Calculated properties

| crystal | symmetry | system | functional | remark | result |
|---|---|---|---|---|---|
| tetragonal Ga5Sc4Ca(110) surface | P4/mmm, #123 | t_film = 9.5 Å | PBEsol | - | density of states within about 0.2 eV of the Fermi energy 0.609 states/eV per atom |
| tetragonal Ni4Rh | I4/mmm, #139 | - | HSE06 | doubtful: the run may have ended in a false, metastable or unconverged electronic or spin state | density of states within about 0.2 eV of the Fermi energy 0.445 states/eV per atom; degree of spin polarisation around E_F -46.98 %; highest spin moment of any atom 1.084 μ_B |
| tetragonal Pt3Hf2(001) surface | I4/mmm, #139 | t_film = 21.8 Å | r2SCAN | - | density of states within about 0.2 eV of the Fermi energy 0.618 states/eV per atom |
| orthorhombic NiPt2Ta(100) surface | Pmmn, #59 | t_film = 11.0 Å | HSE06 | - | density of states within about 0.2 eV of the Fermi energy 0.303 states/eV per atom |
| monoclinic ZnAuPd3(001) surface | C2/c, #15 | t_film = 4.5 Å | PBEsol | - | density of states within about 0.2 eV of the Fermi energy 0.583 states/eV per atom |
| HfNbWC3 | P3m1 | (11-20) surface, 9.5 Å film | HSE06 | - | density of states within about 0.2 eV of the Fermi energy 0.254 states/eV per atom |
| tetragonal InAu2Lu2(100) surface | P4/mbm, #127 | t_film = 3.9 Å | r²SCAN+SOC | doubtful | density of states within about 0.2 eV of the Fermi energy 0.677 states/eV per atom |
| monoclinic Sn5Pd2La4(110) surface | C2/m, #12 | t_film = 12.9 Å | PBEsol | - | density of states within about 0.2 eV of the Fermi energy 0.717 states/eV per atom |
| cubic Zn2AuZr | Fm-3m, #225 | - | HSE06 | - | density of states within about 0.2 eV of the Fermi energy 0.385 states/eV per atom; average Fermi velocity 5.955 10⁵ m/s |
| tetragonal CuMnZr2(110) surface | P4/mmm, #123 | t_film = 9.0 Å | r2SCAN | - | density of states within about 0.2 eV of the Fermi energy 0.910 states/eV per atom |
| rhombohedral Cu2NiCo4(11-20) surface | R-3m, #166 | t_film = 6.2 Å | PBEsol | - | density of states within about 0.2 eV of the Fermi energy 0.978 states/eV per atom; degree of spin polarisation around E_F -60.72 %; highest spin moment of any atom 1.867 μ_B |
| YIrPtSi2 | P4/nmm | - | r²SCAN+D3(BJ)-ATM | - | density of states within about 0.2 eV of the Fermi energy 0.289 states/eV per atom |
| GaIrYLa | - | (010)-cut slab, ~10 Å thick, indexed on the ordered crystal's axes, outermost Ga replaced by Sn | r2SCAN | - | density of states within about 0.2 eV of the Fermi energy 0.710 states/eV per atom |
| cubic AlNiCoNb | F-43m, #216 | - | r2SCAN | - | density of states within about 0.2 eV of the Fermi energy 0.683 states/eV per atom; average Fermi velocity 2.972 10⁵ m/s; degree of spin polarisation around E_F -51.24 %; highest spin moment of any atom 1.449 μ_B |
| tetragonal Al3Ru2Mg | P4/mmm, #123 | - | PBEsol | - | density of states within about 0.2 eV of the Fermi energy 0.220 states/eV per atom; isotropic shear modulus μ (Hill approximation) 84.95 GPa; polycrystalline Young's modulus (Hill) 207.3 GPa; single-crystal elastic constant C11 273.5 GPa; single-crystal elastic constant C12 94.96 GPa; single-crystal elastic constant C13 82.84 GPa |
| Sc4FeAl3 | P4/mmm | (110) surface, 9.1 Å film | HSE06 | - | density of states within about 0.2 eV of the Fermi energy 0.357 states/eV per atom; degree of spin polarisation around E_F 16.83 %; highest spin moment of any atom 2.790 μ_B |
| rhombohedral NbS2 | R3m, #160 | two-dimensional crystal, N = 2 layers | TM | - | density of states within about 0.2 eV of the Fermi energy 0.626 states/eV per atom |
| orthorhombic Pt5Co(010) surface | Cmmm, #65 | t_film = 17.4 Å | r2SCAN | - | density of states within about 0.2 eV of the Fermi energy 0.981 states/eV per atom; degree of spin polarisation around E_F -7.79 %; highest spin moment of any atom 2.357 μ_B |
| tetragonal RhLaPF | P4/nmm, #129 | - | rMS-RPBEl | - | density of states within about 0.2 eV of the Fermi energy 0.323 states/eV per atom |
| cubic CoRhMnTi(110) surface | F-43m, #216 | t_film = 6.3 Å | BEEF-vdW | - | density of states within about 0.2 eV of the Fermi energy 0.774 states/eV per atom; degree of spin polarisation around E_F -8.74 %; highest spin moment of any atom 3.707 μ_B |
| TiCuSn4 | P4/mcc | (101) surface, 4.2 Å film | HSE06 | - | density of states within about 0.2 eV of the Fermi energy 0.385 states/eV per atom |
| tetragonal Al4Cu5 | I4/mmm, #139 | - | BEEF-vdW | - | density of states within about 0.2 eV of the Fermi energy 0.316 states/eV per atom |
| cubic AlPtCoMn(110) surface | F-43m, #216 | t_film = 6.3 Å | GAM | - | density of states within about 0.2 eV of the Fermi energy 0.714 states/eV per atom; highest spin moment of any atom 4.028 μ_B |
| monoclinic Cu4Pt3(100) surface | C2/m, #12 | t_film = 15.6 Å | MGGAC | - | density of states within about 0.2 eV of the Fermi energy 0.492 states/eV per atom |